First-principles data

formula	space group	functional	transverse acoustic velocity vT in polycrystalline form [km/s]	elastic Debye temperature θD [K]
Be3HgTe2S2	Cmm2	HSE06	2.514	302.7